Simulation summary

MgZrPdHg in F-43m / PET-OMat-S (machine-learned potential) / lowest Γ-point phonon frequency excluding acoustic modes (imaginary reported as negative): 69.73 cm-1
MnAl6Pb2 in P-62m / MACE-MPA-0 (machine-learned potential) (remark: doubtful: it relaxed to a cell whose proportions differ from the given one's by over 8%) / lowest Γ-point phonon frequency excluding acoustic modes (imaginary reported as negative): 42.21 cm-1
La2WO6 in Pmn21 / GGA-PBEsol / lowest Γ-point phonon frequency excluding acoustic modes (imaginary reported as negative): 42.66 cm-1 / relative permittivity εr (electronic contribution, averaged over directions): 4.714 / static refractive index n(0) averaged over directions: 2.171
Zr2S3Se in Pm / rev-vdW-DF2 / lowest Γ-point phonon frequency excluding acoustic modes (imaginary reported as negative): 68.96 cm-1
Mg2ZnAl in Amm2 / SOGGA / lowest Γ-point phonon frequency excluding acoustic modes (imaginary reported as negative): 99.14 cm-1
La3O in R-3c / MACE-MPA-0 (machine-learned potential) / lowest Γ-point phonon frequency excluding acoustic modes (imaginary reported as negative): 38.56 cm-1
ScPd6Ge2 in P-62m / GGA-PBEsol / lowest Γ-point phonon frequency excluding acoustic modes (imaginary reported as negative): 49.95 cm-1
YWF6 in Fm-3m / PET-MAD-S 1.6 (machine-learned potential) / lowest Γ-point phonon frequency excluding acoustic modes (imaginary reported as negative): 83.28 cm-1